## GaAs, zinc–vacancy defect pair (Zn_Ga–V_As), charge +1, spin 1/2, about Cs symmetry, nucleus: Zn with 3 As at 2.39 Å, part of the defect, 4.26 Å from the atom with the most spin
PBEsol on HSE06 geometries results
remark: this charge is never the stable one
eQV_zz/h (⁶⁷Zn): 51.9 MHz
Voronoi atomic spin population ρ: 0.050 electrons